At the optPBE-vdW level, ordered Cu2Zn0.5Hg0.5SnSe3Te (space group Cm) (+3% uniaxial strain along [010], other dimensions held) shows an E(ε) − E(0) of 5.281 meV atom⁻¹ and a uniaxial stress σ (positive in tension) of 2.151 GPa.

According to rev-vdW-DF2, HfTiBr6 (space group P-31m) (+4.5% biaxial strain in the (11-20) plane, other dimensions held) (remark: doubtful) has an E(ε) − E(0) of 16.30 meV atom⁻¹.